compound, space group, measured, functional, longitudinal wave velocity of the polycrystalline aggregate [km s⁻¹], "speed of sound (shear waves, polycrystal) [km s⁻¹]", Debye temperature ΘD from the average sound velocity [K]
Al2Ga3BP6, Pmm2, -, GGA-PBEsol, 7.015, 4.026, 502.2
BaPtAu4, Cmmm, -, GGA-PBEsol, 3.456, 1.732, 210.2
Pt2NiIn, P4/mmm, -, GGA-PBEsol, 4.473, 2.230, 302.7
Ba2YAuO6, Fm-3m, -, MACE-MPA-0 (machine-learned potential), 5.389, 2.869, 385.0
Ba4SeSH4, Cmmm, -, vdW-DF3-opt2, 3.654, 1.978, 230.6
MnRhTe, F-43m, -, MACE-MPA-0 (machine-learned potential), 4.527, 2.078, 259.2
ScRhAu4, C2/m, -, GGA-PBEsol, 3.920, 1.795, 236.2
SrCa5Ga4As8, C2, -, GGA-PBEsol, 4.422, 2.498, 286.2
Pd2Si, Fm-3m, "Pd2Si (P-62m): Debye temperature = 337 K (calorimetric, low-temperature specific heat)", MACE-MPA-0 (machine-learned potential), 4.812, 2.289, 306.2
Ga2Al2TeSe5, P1, -, GGA-PBEsol, 3.454, 2.038, 227.2
Y6Al2C, Fm-3m, -, r²SCAN, 5.308, 3.248, 363.3
In2Al3GaP6, P1, -, PET-OMAD-S (machine-learned potential), 5.901, 3.207, 380.9
Ta4Nb2V, Cmmm, -, GGA-PBEsol, 4.545, 2.072, 269.0
Sr2Ca4TeSe5, C2, -, GGA-PBEsol, 4.528, 2.667, 290.6
CaMgS2, P4/mmm, -, GGA-PBEsol, 6.965, 4.148, 503.0
Al4GaNPAs3, Cm, -, PET-OMat-S (machine-learned potential), 6.092, 3.497, 426.0
Sc6In2O, Fm-3m, -, MACE-MPA-0 (machine-learned potential), 5.385, 3.171, 382.7
Y2CuIn, Fm-3m, -, PET-OMat-S (machine-learned potential), 4.002, 2.087, 240.2
CaTlInBr4, Cm, -, GGA-PBEsol, 2.068, 1.206, 123.8
Hf4Au4InGa3, P-43m, -, HSE12, 4.235, 2.290, 277.3
Tl2CdZnF6, Fm-3m, -, PET-MAD-S 1.6 (machine-learned potential), 3.803, 1.789, 240.9
Ru4AlGe3, Im-3m, -, r²SCAN, 5.942, 2.976, 418.0
ordered Cs0.75Rb0.25Te, Pm, -, GGA-PBEsol, 2.259, 1.318, 125.7
FrCs3At4, Im-3m, -, GGA-PBEsol, 1.873, 1.085, 97.58